Calculated properties

When MnRhGe in Ima2 is calculated with DFT-r2SCAN, the interband ε2 (3 eV) is 18 and the interband ε2 (5 eV) is 8.6.
When calcium metaphosphate in Cc is calculated with DFT-r2SCAN, the nearest neighbours (P–O) is 1.48 Å and the nearest neighbours (Ca–O) is 2.29 Å.
We ran DFT-r2SCAN on RuNbO4 in I4_1md and found that its site moments (Ru) is 0.59 μB.
We ran DFT-r2SCAN on HfZr in Pmma and found that its wavelength (dip in reflectance) is 690 nm and its reflectance (dip in reflectance) is 57 %.
We ran DFT-r2SCAN on CaLaOsO6 in P312 and found that its site moments (Os) is 0.45 μB.
When NaAgPtBr6 in P-31c is calculated with r2SCAN+rVV10, the nearest neighbours (Pt–Br) is 2.50 Å, the nearest neighbours (Ag–Br) is 2.83 Å and the nearest neighbours (Na–Br) is 2.85 Å.
When KNaAs2O6 in C2/c is calculated with DFT-r2SCAN, the mean Bader basin volume (K) is 17.8 Å³, the mean Bader basin volume (Na) is 9.6 Å³, the mean Bader basin volume (As) is 8.5 Å³ and the mean Bader basin volume (O) is 17.5 Å³.
We ran DFT-r2SCAN on Li3Tl2 in R-3m and found that its mean Bader charge (Li) is 0.86 e and its mean Bader charge (Tl) is -1.29 e.
We ran DFT-r2SCAN on La2Mg6Ge3 in P-62m and found that its volume is 23.5 Å³ per atom.
When Hf3Cu2Al4 in C2/m is calculated with DFT-r2SCAN, the colour CIELAB (L*) is 74, the colour CIELAB (a*) is 2, the colour CIELAB (b*) is 3 and the colour CIELAB (C*) is 4.
We ran DFT-r2SCAN on Gd2CoAl4Ge2 in I4/mmm and found that its field gradient Vzz (Ge) is 2.03 ×10²¹ V/m², its field gradient's asymmetry (Ge) is 0.06, its quadrupole coupling size (Ge) is 9.60 MHz and its highest NQR line (Ge) is 1.60 MHz.
We ran DFT-r2SCAN on Ba5Ti2N6 in P-1 and found that its elastic constant (C24) is -8.4 GPa, its elastic constant (C25) is -4.5 GPa, its elastic constant (C26) is -2.7 GPa, its elastic constant (C34) is 1.0 GPa, its elastic constant (C35) is 0.0 GPa and its elastic constant (C36) is 1.9 GPa.